Formula, Symmetry, Case, Method, Remark, Result
gas-phase protolysis Ru(EtCp)(dmpd) + HCl → Ru(dmpd)Cl + EtCpH, -, "EtCpH: 1-ethylcyclopentadiene, dmpd: 2,4-dimethylpentadienyl", transition-state theory with Eckart tunneling on PBE0-D3(BJ)//ωB97X-D3(BJ), the same calculation in ωB97M-V missed its lab check on rates, log10 of the bimolecular rate constant in cm³/(molecule·s) at 100 °C (high-pressure limit) -28.4; log10 of the bimolecular rate constant in cm³/(molecule·s) at 200 °C (high-pressure limit) -25.3; log10 of the bimolecular rate constant in cm³/(molecule·s) at 300 °C (high-pressure limit) -23.2; log10 of the bimolecular rate constant in cm³/(molecule·s) at 400 °C (high-pressure limit) -21.8
a-SiO2, -, one He atom, transition-state theory on r2SCAN+rVV10, a learned potential made the glass; uncertain by an order of magnitude or more, "log10 P (P in mol m⁻¹ s⁻¹ Pa⁻¹, dilute gas, 200 °C, median of 5 cells) -15.3; log10 P (P in mol m⁻¹ s⁻¹ Pa⁻¹, dilute gas, 400 °C, median of 5 cells) -14.6; log10 P (P in mol m⁻¹ s⁻¹ Pa⁻¹, dilute gas, 900 °C, median of 5 cells) -13.9"
amorphous In-Ga-Zn-O (In:Ga:Zn = 1:3:6), -, "O atom (bonded to 1 Ga and 2 Zn; to 1 In and 3 Zn without the defect; 2.60 Å from the defect) at interstitial H (charge -1; as a hydroxyl; nearest metals Zn at 2.4 Å, Ga at 2.4 Å, Zn at 2.6 Å, Ga at 2.9 Å and Zn at 3.2 Å)", LAK on r2SCAN geometries, "such values missed their lab check; a learned potential made the glass; it may ionize in a larger cell; metals trap two of the electrons, and in HSE06 such forms are almost never as stable as charge +1; the sign means little, as η is near 1", oxygen-17 quadrupolar coupling C_Q 3.16 MHz
"SiH4* dissociation to SiH3* + H* over Cl-precovered (10.3 nm⁻²), Si-terminated C54-TiSi2(111)", -, 1.36 nm² cell, RPBE//rev-vdW-DF2, not checked against measurements; the surface itself rearranges; the layer rearranges into a lower form than its reference; an adsorbed state may be short-lived; the layer has a lower arrangement that the search missed; may include a further rebuilding of the surface, "energy change of the surface reaction, each species adsorbed on its own 0.88 eV"
amorphous Ga-Zn oxide (Ga:Zn = 5:1), -, "O atom (bonded to 2 Ga and 1 Zn; to 2 Ga and 2 Zn without the defect; 3.72 Å from the defect) at interstitial H (charge +1; as a hydroxyl; nearest metals Ga at 2.3 Å, Ga at 2.4 Å, Zn at 2.4 Å, Ga at 2.7 Å and Ga at 2.8 Å)", LAK on r2SCAN geometries, such values missed their lab check; a learned potential made the glass, oxygen-17 quadrupolar coupling C_Q -5.30 MHz
"rearranged form of bare β-Ga2O3(010), after replacing 2.9 O per nm² by 2 Cl each", -, "reaction O(surface) + 2 HCl(g) → 2 Cl(surface) + H2O(g), 1.37 nm² cell", HSE06//r2SCAN+rVV10, "not checked against measurements; a rebuilt layer, which a real surface needn't reach", mean energy change of the reaction on going from zero to this coverage -2.12 eV; mean energy change of the reaction on going from 0.7 nm⁻² to this coverage -1.89 eV
single Cu adatom on clean TaC(100), -, -, r2SCAN+rVV10, this method missed its lab check on metal adatoms, energy of adsorption from the free atom (negative for stable adsorption) -2.527 eV
Mo(cyclo[CCHCHCHCH])Cp adsorbed on Mo(110), -, -, optB88-vdW//rev-vdW-DF2, the same calculation in rev-vdW-DF2 missed its lab check, "ΔE_f (vs. Mo(s), CH4(g), H2(g)) 8.43 eV"
the reaction NH2N* → NHN* + H* on Ni(111), -, -, RPBE//rev-vdW-DF2, -, "forward barrier E_a,fwd, referenced to the adsorbed reactant 1.33 eV"
reaction 17/2 CoSi2(s) + Co(CH2CHCH2)(CO)3(g) → 19/2 CoSi(s) + 3/2 SiO2(s) + 6 SiC(s) + 5/2 H2(g), -, -, RPBE//rev-vdW-DF2, "this method missed its lab check, putting depositions too far uphill", "E_elec(products) − E_elec(reactants) -8.55 eV; Gibbs reaction energy at 200 °C, all gases at 1 bar each -8.62 eV; Gibbs reaction energy at 300 °C, all gases at 1 bar each -8.55 eV; Gibbs reaction energy at 400 °C, all gases at 1 bar each -8.46 eV"
amorphous In-Ga-Zn-O (In:Ga:Zn = 5:1:3), -, "O atom (bonded to 2 In, 1 Ga and 1 Zn; 3.86 Å from the defect) at an O vacancy (charge +2; the missing O was bonded to 4 In; nearest metals In at 2.2 Å, In at 2.4 Å, In at 2.4 Å, In at 2.4 Å and Zn at 3.6 Å)", HSE06 on r2SCAN geometries, such values missed their lab check; a learned potential made the glass, oxygen-17 quadrupolar coupling C_Q -2.75 MHz
In-Zn-O in the amorphous phase (In:Zn at. ratio 1:1), -, "O atom (bonded to 3 In at 2.05 to 2.08 Å), defect-free, quenched sample 2", LAK on r2SCAN geometries, such values missed their lab check; a learned potential made the glass, oxygen-17 quadrupolar coupling C_Q 4.32 MHz
Lu-Tl compound Lu5Tl3, P6_3/mcm, r2SCAN structure, r2SCAN meta-GGA, -, ballistic conductance per unit area across the (0001) plane 0.250 ×10¹⁵ S/m²; ballistic conductance per unit area across the (10-10) plane 0.249 ×10¹⁵ S/m²; ballistic conductance per unit area across the (11-20) plane 0.255 ×10¹⁵ S/m²; ballistic conductance per unit area across the (10-11) plane 0.265 ×10¹⁵ S/m²
"atomic Cl adsorbed on bare Ge(111), with adatoms and rest atoms (2×2)", -, coverage 0.60 per nm², HSE06-D3//r2SCAN+rVV10, "the same calculation in r2SCAN+rVV10 missed its lab check; the gap nearly closes, so it's sensitive to the cell and method", E_ads (negative for stable adsorption) -3.41 eV; energy of adsorption from half an isolated Cl2 molecule -2.10 eV
gas-phase reaction SnI4 + NH3 → SnI3(NH2) + HI, -, -, r2SCAN-D4//ωB97M-V, not checked against measurements; the saddle lies below the separated products; the barrier from the reactants' complex may be much higher, single-step enthalpy barrier at 298 K from separated reactants 70.2 kJ/mol
aqueous cleavage of the Sb-O bond of Sb(OH)2-OSb(OH)2 (a cluster model of the native oxide of a III-V compound of Sb) by HF, -, "3 further explicit waters, etchant at 1 mol/L, associative path", r2SCAN-D4/SMD//B3LYP-D4, this method missed its lab check, "ΔG of the reactant complex vs. separated reactants (25 °C) 9.3 kJ/mol; ΔG(INT1, adduct) at 25 °C relative to separated reactants 18.8 kJ/mol; ΔG(TS2, 2 H transfers) vs. separated reactants at 25 °C 18.5 kJ/mol; Gibbs free energy of the second intermediate (adduct) relative to the separated reactants at 25 °C -2.6 kJ/mol; ΔG(separated reactants → product complex) at 25 °C -1.4 kJ/mol"
gas-phase reaction Al(CH3CH(CH3)O)(C2H5)2 → Al(CH3CH(CH3)O)(C2H5)(CH2) + CH3, -, -, r2SCAN-D4//PBE0-D3(BJ), not checked against measurements, reaction enthalpy at 298 K 311.0 kJ/mol
"AlMe3 adsorbed on Pt(111), with a quarter layer of O in fcc hollows (2×2)", -, "coverage 0.94 per nm², intact", rev-vdW-DF2, "not checked against measurements; at best metastable, as a reacted form is lower in r2SCAN+rVV10", E_ad with ½ E(Al2Me6) as the gas-phase reference -0.29 eV
"amorphous Ta2O5 with an OH density of 4.7 per nm², holding the product of O-H* + MoO2Cl2 → O-MoO2Cl* + HCl", -, "H2 adsorbed, 1.27 nm² cell", optB88-vdW//r2SCAN+rVV10, not checked against measurements; one patch of a glass that a learned potential made; the precursor's own reaction is doubtful; the reference surface relaxed to a lower form; the slab has a lower form, E_ads of the molecule (negative = bound) -0.09 eV
vacant O site near the boundary between non-crystalline HfO2 and non-crystalline InGaZnO4, -, "3.3 Å into the amorphous HfO2 from interface 2, at a site bonded to 4 Hf", HSE06 hybrid DFT, one site in one model; shallow levels aren't counted; a lower structure may be missing, stable charge state q for any E_F in the a-InGaZnO4 gap 2 e
"gaseous 1,4-di-tert-butyl-1,4-diazabutadiene (tBu-dad)", -, "N atom (bonded to 2 C; one of 2 alike), isolated molecule", HSE06 ΔSCF on r2SCAN+rVV10 geometries, -, "N 1s BE (vs. E_vac, one-point calibration to experiment) 403.95 eV; ΔBE(N 1s) vs. gas-phase NH3 (reference N bonded to 3 H) -1.57 eV"
isolated system of one neutral helium atom and one neutral osmium atom, -, "lowest electronic state found, relative to the separate atoms", scalar-relativistic CCSD(T), "not checked against measurements; lacks spin-orbit coupling, which matters here", interatomic potential at 1.2 Å 6.468 eV; interatomic potential at 1.3 Å 4.070 eV; interatomic potential at 1.4 Å 2.759 eV; interatomic potential at 1.5 Å 2.087 eV; interatomic potential at 1.6 Å 1.772 eV; interatomic potential at 1.8 Å 1.208 eV
wet-etch step in which aqueous NH3 breaks the Si-H bond of Si(OSiH3)3-H (cluster model for native oxide on silicon), -, "3 further explicit waters, etchant at 1 mol/L, an alternative to the lowest path found, associative path", r2SCAN-D4/SMD//B3LYP-D4, this method missed its lab check, "ΔG‡(25 °C, largest rise from reactants or any earlier minimum) 113.7 kJ/mol"
non-crystalline InGaZnO4 formed by cooling at 270 kelvin per picosecond, -, "Zn atom (bonded to 4 O at 1.87 to 2.01 Å), defect-free, quenched sample 3", LAK on r2SCAN geometries, such values missed their lab check; a learned potential made the glass, QCC C_Q for Zn-67 -22.1 MHz